D022 vanadium trialuminide [I4/mmm], (100) surface plane, 7.5 Å film; DFT (PBEsol); DOS within ~0.2 eV of EF: 0.672 states/eV per atom; spin polarisation near the Fermi level: -3.83 %; max. atomic spin moment ms: 0.802 μ_B
B2 RhAl [Pm-3m], (110) surface, 8.5 Å film; DFT-LDA; DOS within ~0.2 eV of EF: 0.428 states/eV per atom
tetragonal TiCrN2 [P4/mmm], (110) surface plane, 6.2 Å film; DFT (PBEsol); DOS within ~0.2 eV of EF: 0.584 states/eV per atom; spin polarisation near the Fermi level: 48.50 %; max. atomic spin moment ms: 2.336 μ_B
rhombohedral TaSSe [R3m], 2D sheet, 1 layer; DFT-LDA; DOS within ~0.2 eV of EF: 0.818 states/eV per atom
AlCu [R-3m], (10-10) surface, 6.4 Å film; DFT-LDA; DOS within ~0.2 eV of EF: 0.322 states/eV per atom
trigonal Au2Cu [P-3m1], (0001) surface plane, 20.1 Å film; DFT (PBE); DOS within ~0.2 eV of EF: 0.290 states/eV per atom
VPt2, (001) film, about 13 Å thick, with Ni for the outermost Pt; vdW-DF; DOS within ~0.2 eV of EF: 1.199 states/eV per atom; spin polarisation near the Fermi level: 4.13 %; max. atomic spin moment ms: 0.702 μ_B
molybdenum phosphide (MoP), film, in (11-20) orientation,, about 10 Å thick; DFT (PBE); DOS within ~0.2 eV of EF: 0.899 states/eV per atom
FeB-type titanium monosilicide [Pnma], (001) surface plane, 9.9 Å film; LDA (VWN); DOS within ~0.2 eV of EF: 0.848 states/eV per atom
HfVN2 [P-6m2], (11-20) surface, 8.9 Å film; r2SCAN meta-GGA; DOS within ~0.2 eV of EF: 0.474 states/eV per atom
hexagonal tantalum phosphide (TaP) [P-6m2], (11-20) surface plane, 8.2 Å film; WC (remark: doubtful); DOS within ~0.2 eV of EF: 0.465 states/eV per atom
Ru2CoCuAl2 [Cmmm]; r2SCAN meta-GGA; DOS within ~0.2 eV of EF: 0.705 states/eV per atom; spin polarisation near the Fermi level: -30.80 %; max. atomic spin moment ms: 1.666 μ_B
Cr3GeN [P-421m], (100) surface, 10.6 Å film; DFT-LDA (remark: doubtful: the average over energy may be far from the value at the Fermi level itself, and can even change the other way); DOS within ~0.2 eV of EF: 0.995 states/eV per atom
orthorhombic PbSn [Pmma], (001) surface plane, 13.4 Å film; WC; DOS within ~0.2 eV of EF: 0.708 states/eV per atom
monoclinic AlVSe4 [P2/m], 2D sheet, 2 layers; DFT-LDA (remark: doubtful); DOS within ~0.2 eV of EF: 0.392 states/eV per atom
orthorhombic TiVO4 [Cmmm]; r2SCAN meta-GGA; DOS within ~0.2 eV of EF: 0.447 states/eV per atom; spin polarisation near the Fermi level: 100 %; max. atomic spin moment ms: 1.015 μ_B
tetragonal CaYAsS [P4/mmm]; DFT (PBE); DOS within ~0.2 eV of EF: 0.034 states/eV per atom
L12 PdCu3 [Pm-3m]; PW91; DOS within ~0.2 eV of EF: 0.371 states/eV per atom; mean Fermi velocity ⟨vF⟩: 6.296 10⁵ m/s
monoclinic Rh2CoNi2Al5 [C2/m], (100) surface plane, 11.7 Å film; DFT (PBEsol); DOS within ~0.2 eV of EF: 0.465 states/eV per atom
Heusler Co2MnSi, (110) surface plane, 3.9 Å film; DFT (PBE); DOS within ~0.2 eV of EF: 0.884 states/eV per atom; spin polarisation near the Fermi level: 9.93 %; max. atomic spin moment ms: 3.218 μ_B
Fe2CoCu [Pmmm], (110) surface, 8.3 Å film; DFT-LDA; DOS within ~0.2 eV of EF: 1.102 states/eV per atom; spin polarisation near the Fermi level: -59.02 %; max. atomic spin moment ms: 2.648 μ_B
rhombohedral WTi3C4 [R-3m]; DFT (PBEsol); DOS within ~0.2 eV of EF: 0.271 states/eV per atom
HfTaC2 [R-3m], (11-20) surface, 9.6 Å film; DFT (PBEsol); DOS within ~0.2 eV of EF: 0.369 states/eV per atom
B2 LiAg; DFT-LDA; DOS within ~0.2 eV of EF: 0.291 states/eV per atom; mean Fermi velocity ⟨vF⟩: 8.813 10⁵ m/s